| crystal | symmetry | theory | result |
|---|---|---|---|
| CsSmSiS$_4$ | P2$_1$2$_1$2$_1$ | DFT (r2SCAN) | powder d$_{eff}$ 0.59 pm/V; max. d$_{SHG}$ (all polarizations parallel) 0.81 pm/V; Miller's delta 0.016 pm/V |
| BiScO$_3$ | R3c | DFT (r2SCAN) | powder d$_{eff}$ 7.63 pm/V; max. d$_{SHG}$ (all polarizations parallel) 9.26 pm/V; Miller's delta 0.088 pm/V |
| Te2SO4F6 | P212121 | DFT (r2SCAN) | powder d$_{eff}$ 0.79 pm/V; max. d$_{SHG}$ (all polarizations parallel) 1.08 pm/V; Miller's delta 0.171 pm/V |
| CsMgAsO4·6H2O | F-43m | DFT (r2SCAN) | powder d$_{eff}$ 0.74 pm/V; max. d$_{SHG}$ (all polarizations parallel) 1.01 pm/V; RI 1.517; Miller's delta 0.336 pm/V |